DFT results

According to EAM (force field), the (110) surface of CoPtPdNi (P4mm) (7.5 Å film) has a specific surface energy of 2.1 J/m².